First-principles data

When zinc-blende GaN (F-43m) is calculated with HSE06, the computed E<sub>g</sub> is 2.59 eV. Measurements on it find a band gap of 3.3 eV (zincblende, 0 K).
We ran r2SCAN on Sn<sub>3</sub>CaBa<sub>2</sub>O<sub>9</sub> (#164) and found that its crystal density is 6.576 g/cm^3, its average distance from each atom to its closest neighbor is 2.208 angstrom, its lattice constant a is 5.795 angstrom, its length of lattice vector c is 7.075 angstrom and its average Sn-site bond length (6 nearest neighbors) is 2.047 angstrom.
We ran r2SCAN+rVV10 on In<sub>2</sub>SbI (#187) and found that its N(E) within ~0.2 eV of E<sub>F</sub> is 0.364 states/eV per atom.
We ran PET-OMat-S (machine-learned potential) on TiVHfN<sub>3</sub> (#156) (remark: without LO-TO splitting) and found that its maximum zone-center phonon frequency (no LO-TO splitting) is 552 cm-1.
We ran MACE-MPA-0+D3(BJ) (machine-learned potential) on BaGeCO (#156) and found that its average volume per atom is 17.8 Å³/atom.
When Cr<sub>2</sub>Ca<sub>2</sub>O<sub>5</sub> (#55) is calculated with PBEsol (remark: not the ground state), the largest local magnetic moment (spin contribution) is 2.172 Bohr magnetons.
When an isolated sheet of Sn<sub>2</sub>Ge<sub>2</sub>S<sub>4</sub>TeSe<sub>3</sub> (-0.8% biaxial strain in its plane) is calculated with LDA (remark: doubtful), the vacuum work function is 5.65 eV.
We ran SevenNet-0 (machine-learned potential) on ordered Ga<sub>0.5</sub>Al<sub>0.5</sub>Bi (#115) (remark: without LO-TO splitting) and found that its maximum zone-center phonon frequency (no LO-TO splitting) is 258 cm-1.
We ran rev-vdW-DF2 on PtHfSe<sub>4</sub> (#10) (+3% biaxial strain in the (100) plane) (remark: doubtful: the gap is so narrow that the bands may be crossed or inverted) and found that its computed direct band gap is 0.675 eV.
We ran PBE+D3(BJ) on ZrWS<sub>3</sub>Te (#187) and found that its crystal density is 6.746 g/cm^3, its average distance from each atom to its closest neighbor is 2.584 angstrom, its lattice constant a is 3.313 angstrom, its length of lattice vector c is 25.84 angstrom and its average Zr-site bond length (6 nearest neighbors) is 2.723 angstrom.
When GeSi<sub>2</sub>N<sub>4</sub> (#160) is calculated with PBEsol, the wavenumber of the lowest-lying optical phonon at the Brillouin zone centre (negative if imaginary) is 218.2 cm-1 and the mean clamped-ion dielectric constant is 5.791.
When Al3AsSb2 (Imm2) (-3% biaxial strain in the (001) plane) is calculated with PET-MAD-S 1.6 (machine-learned potential), the ΔE vs. the undeformed cell is 13.52 meV per atom and the direction-averaged in-plane stress σ<sub>ip</sub> (positive for tension) is -2.741 GPa.
We ran PBE on VNbO4 (Cmmm) (+1% uniaxial strain along [010]) and found that its N(E) within ~0.2 eV of E<sub>F</sub> is 0.540 states/eV per atom, its spin polarization P close to the Fermi level is 83.13 %, its largest local magnetic moment (spin contribution) is 1.596 Bohr magnetons, its ΔE vs. the undeformed cell is 0.940 meV per atom and its uniaxial stress (+ tensile, − compressive) is 3.086 GPa.
We ran MACE-MPA-0 (machine-learned potential) on Co<sub>2</sub>NI (#156) and found that its enthalpy of formation is 0.32 eV/atom.
We ran PBE on WTaZrSi<sub>6</sub> (#3) and found that its enthalpy of formation is -0.44 eV/atom.
When ZnCdMg<sub>2</sub>O<sub>4</sub> (#156) (P3m1 order with 30% unlike pairs) is calculated with PBE+D3(BJ) (remark: doubtful: it includes the strain energy of another functional's geometry), the enthalpy of formation is -1.97 eV/atom.